Simulation summary

optB88-vdW//rev-vdW-DF2 predicts that the reaction WOCl4* → WCl4* + O* on Si-terminated tetragonal WSi2(112) precovered with 5.6 I per nm² (1.24 nm² cell) (remark: the same calculation in rev-vdW-DF2 missed its lab check on clean surfaces' barriers; the surface itself rearranges; the layer rearranges into a higher form than its reference, and a lower one may exist; the layer has a lower arrangement that the search missed; the barrier may be too high, as the path starts above the reactants' lowest state; may include a further rebuilding of the surface) has a forward barrier E_a,fwd, referenced to the adsorbed reactant of 1.14 eV. RPBE on r2SCAN+rVV10 geometries gives a shorted capacitor of polar (Pca21) Hf0.5Zr0.5O2 (001) between Ti-ended TiN(111) electrodes (8 cation planes thick, ordered alloy, rock-salt TiN strained to fit the film, abrupt single-domain model, polarization counted from cubic fluorite, with Ru in place of the metal of the electrode's first plane at its top interface, polarized toward the top interface) (remark: not checked against measurements) an out-of-plane electric field E_z inside the film (negative if antiparallel to P) of 8.4 MV/cm. rev-vdW-DF2//r2SCAN+rVV10 gives the etch step *Zn + *OH + HF(g) + NH3(g) → *Zn-F + H2O(g) + NH3(g) (HF turning OH into H2O, with NH3 as the proton's relay) on hydroxylated w-ZnO(0001), bridging OH 5.6 nm⁻² (1.08 nm² cell) (remark: not checked against measurements; a better way to the gas may need less; the polar slab has an unscreened field) a combined desorption energy of the two volatile products of 1.83 eV. LAK on r2SCAN geometries gives a Zn atom (bonded to 5 O; 2.58 Å from the defect) at interstitial H (charge -1; as a hydroxyl; nearest metals Ga at 2.5 Å, Ga at 2.5 Å, Ga at 2.5 Å, Zn at 2.6 Å and Ga at 3.2 Å) in a-GaZnO (Ga:Zn = 5:1) (remark: such values missed their lab check; a learned potential made the glass; metals trap two of the electrons) a C_Q(⁶⁷Zn) of -18.6 MHz.